Within r2SCAN+rVV10, hexafluoroacetylacetone (enol) adsorbed on fluorinated anatase TiO2(101), with 5.2 terminal F and 5.2 bridging F per nm² (coverage 0.86 per nm², intact) is found to have a shortest nonbonded H···F distance between adsorbate H and surface F of 2.24 Å.